* (1 0 0)-oriented Co2CuTi2 surface (space group P4/mbm, #127), film thickness 10.0 Å: HSE06 computed energy band gap 0.00 eV
* CNS2Sc3Y (space group C2/m, #12): HSE06 computed energy band gap 0.00 eV